| compound | symmetry | functional | result | experiment |
|---|---|---|---|---|
| Ca(NH2)Br | Imma | DFT (r2SCAN) | crystal density 2.62 g/cm3; formation energy with respect to competing phases -37 meV/atom; cohesion energy 3.78 eV/atom | - |
| Li2IrPt | No. 25 | r2SCAN+rVV10 | crystal density 12.57 g/cm3; cohesion energy 4.62 eV/atom; DOS at the Fermi level 0.32 per eV per atom | - |
| Al2CF2 | P3m1 | r2SCAN+D4 | crystal density 3.25 g/cm3; formation energy with respect to competing phases 502 meV/atom | - |
| cubic sodium tantalum oxide | No. 221 | DFT (r2SCAN) | crystal density 6.82 g/cm3; formation energy with respect to competing phases 15 meV/atom | NaTaO3 (Pnma): density = 7.127 g/cm³ (single crystal) |
| HgSeO2F | No. 14 | r2SCAN+rVV10 | crystal density 6.25 g/cm3; formation energy with respect to competing phases 22 meV/atom; cohesion energy 2.99 eV/atom | - |
| Sr2Ti3O8 | No. 35 | DFT (r2SCAN) | crystal density 4.82 g/cm3; cohesion energy 6.50 eV/atom | - |
| CsGa2SnGe3Te2 | No. 38 | DFT (PBEsol) | crystal density 5.38 g/cm3; DOS at the Fermi level 0.21 per eV per atom | - |
| BeAlB | No. 216 | DFT (r2SCAN) | crystal density 2.56 g/cm3; formation energy with respect to competing phases -31 meV/atom; cohesion energy 4.61 eV/atom; DOS at the Fermi level 0.01 per eV per atom | - |